{"formula": "ordered Hf0.5Ti0.5O2", "sg": "P21/m, No. 11", "case": "(010) surface plane, 5.5 Å slab", "xc": "PBE", "mean distance to the nearest neighbour [Å]": 1.869, "distance between the film's outermost nuclei [Å]": 4.819, "shortest distance between two atoms [Å]": 1.792}
{"formula": "lead dibromide", "sg": "Cmce, No. 64", "case": "ultrathin sheet, 1 monolayer", "xc": "r2SCAN+rVV10", "electron affinity [eV]": 4.07}
{"formula": "BiYO2Te", "sg": "I4mm, No. 107", "case": "(100) surface plane, 3.9 Å slab", "xc": "LDA", "ionization potential [eV]": 4.67}
{"formula": "LaNi2Ge2", "sg": "I4/mmm, No. 139", "case": "(100) surface plane, 8.3 Å slab", "xc": "PBEsol", "density of states within about 0.2 eV of the Fermi level [states/eV per atom]": 0.683}
{"formula": "CdZn2Te3", "sg": "I-4m2, No. 119", "case": "(100) surface plane, 8.8 Å slab", "xc": "PBEsol", "surface energy [J/m²]": 0.29}
{"formula": "Lu", "sg": "P63/mmc", "case": "(0001) surface, 10.9 Å film", "xc": "PET-OMAD-S (machine-learned potential)", "surface energy [J/m²]": 1.20}
{"formula": "Mn3Sn", "case": "(0001) slab, ~8 Å thick, outermost Mn replaced by Ni", "xc": "PBEsol", "net magnetic moment [μB per atom]": 1.18}
{"formula": "Pb2TiSnO6", "sg": "Amm2, No. 38", "case": "(010) surface plane, 12.0 Å slab", "xc": "LDA", "remark": "doubtful: it includes the strain energy of another functional's geometry", "surface energy [J/m²]": 0.85}
{"formula": "MnReGe2", "sg": "P21, No. 4", "xc": "PBEsol", "net magnetic moment [μB per atom]": 0.45}
{"formula": "roquesite (copper indium disulfide)", "case": "(110) surface plane, 7.8 Å slab", "xc": "PBEsol", "theoretical band gap [eV]": 0.74, "lab value": "bulk CuInS2 (chalcopyrite, I-42d): band gap 1.5 eV (298 K)"}
{"formula": "Ba2SrCdFe2O6", "sg": "C2/m, No. 12", "xc": "PBE", "net magnetic moment [μB per atom]": 0.56}
{"formula": "carbon dioxide", "case": "(0001) slab, ca. 8 Å thick", "xc": "PBEsol", "electron affinity [eV]": 3.93}